Simulation summary

At the PBEsol level, tetragonal O4 Si1 Ti1(0 0 1) (P-421m, no. 113) (17.1 Å thick) shows a surface energy per unit area of 2.21 J/m².

At the MACE-MPA-0 (machine-learned potential) level, orthorhombic ordered NiGe0.5Si0.5(0 1 0) (Pmc21, no. 26) (16.9 Å thick) shows a surface energy per unit area of 1.86 J/m².

According to PBEsol, orthorhombic Ag2 Cu7(1 1 0) (Immm, no. 71) (6.3 Å thick) has a surface energy per unit area of 1.42 J/m².

At the PBEsol level, tetragonal Co2 Ga3 Mn1(1 1 0) (P4/mmm, no. 123) (3.9 Å thick) shows a surface energy per unit area of 1.82 J/m².

According to r2SCAN, tetragonal P1 Sc5 Se4(1 0 0) (I4/m, no. 87) (8.5 Å thick) has a surface energy per unit area of 0.92 J/m².

At the optB88-vdW level, trigonal C1 N2 Nb2 Zr1(10-10) (P-3m1, no. 164) (10.9 Å thick) (remark: doubtful: it includes the strain energy of another functional's geometry) shows a surface energy per unit area of 2.61 J/m².

According to HSE06, tetragonal Bi3 In1 Te4(1 0 0) (I4/mmm, no. 139) (16.0 Å thick) (remark: doubtful: it includes the strain energy of another functional's geometry) has a surface energy per unit area of 0.16 J/m².

At the r2SCAN level, trigonal ordered Pb2CdSe2.5Te0.5(10-10) (P-3m1, no. 164) (11.0 Å thick) shows a surface energy per unit area of 0.40 J/m².

At the PET-OMat-S (machine-learned potential) level, tetragonal Hf1 O4 W1(1 0 0) (P4/nmm, no. 129) (3.5 Å thick) (remark: doubtful: the cells may differ in a second way, such as a distortion that only some of them made, so their differences needn't come from the stated change) shows a surface energy per unit area of 1.14 J/m².

At the r2SCAN level, tetragonal Mg4 Sc1 Zn5(1 1 0) (P4/mmm, no. 123) (4.6 Å thick) (remark: doubtful: the cells may differ in a second way, such as a distortion that only some of them made, so their differences needn't come from the stated change) shows a surface energy per unit area of 0.86 J/m².

At the r2SCAN+SOC level, tetragonal Al1 Ga2 La1 Mg1(1 0 0) (I-4m2, no. 119) (10.8 Å thick) (remark: doubtful: it includes the strain energy of another functional's geometry) shows a surface energy per unit area of 1.11 J/m².

According to WC, monoclinic Ag1 Ba1 Cr1 Te3(0 1 0) (P21/m, no. 11) (8.5 Å thick) (remark: doubtful: it includes the strain energy of another functional's geometry) has a surface energy per unit area of 0.62 J/m².

According to PET-MAD-S 1.6 (machine-learned potential), orthorhombic B1 Rh2(0 0 1) (Pnnm, no. 58) (7.9 Å thick) has a surface energy per unit area of 2.66 J/m².

According to PBEsol, monoclinic Lu2 O7 Zr2(1 1 0) (C2/m, no. 12) (16.3 Å thick) has a surface energy per unit area of 1.24 J/m².

At the PBEsol level, the (100) surface of NiAl2 (C2/m) (19.2 Å film) shows a surface energy per unit area of 1.21 J/m².

At the r2SCAN level, cubic Cr1 Mo1 V2(1 1 0) (Fm-3m, no. 225) (6.3 Å thick) shows a surface energy per unit area of 3.08 J/m².